Calculated properties

Within v2-sregTM, the (110) surface plane of tetragonal ordered Hf0.5Zr0.5Ag (space group P4mm, No. 99) (7.3 Å thick) is found to have a density of states within about 0.2 eV of the Fermi energy of 0.901 states/eV per atom.
The (10-11) surface plane of rhombohedral La1 Mg8 Sb6 (space group R-3, No. 148) (13.3 Å thick) was studied in DFT-LDA, where its density of states within about 0.2 eV of the Fermi energy equals 0.382 states/eV per atom.
Within HSE, the (010) surface plane of orthorhombic As2 Nb3 P1 (space group Imm2, No. 44) (5.1 Å thick) is found to have a calculated energy band gap of 0.00 eV.
The (010) surface plane of orthorhombic In1 Li1 Mg1 O3 (space group Imm2, No. 44) (4.3 Å thick) was studied in HSEsol, where its E_vac − E_CBM equals 2.81 eV.